Calculated properties

When the (110) face of ScSeS in P-1, no. 2 (11.5 Å thick layer) is calculated with HISS, the calculated energy band gap is 2.60 eV.
When Sc5AgSe6S2 in R3m is calculated with N12, the cell volume per atom is 23.5 Å^3/atom.
We ran MS-B86bl on the (100) face of UPTe in I4/mmm, no. 139 (8.0 Å thick layer) (remark: doubtful: it includes the strain energy of another functional's geometry) and found that its surface formation energy is 0.75 J m⁻².
We ran hybrid DFT (HSE06) on a (100) surface slab of Al2Ag4La (about 10 Å thick, orientation given in the ordered crystal's axes, with gold in place of the outermost silver) and found that its calculated energy band gap is 0.00 eV.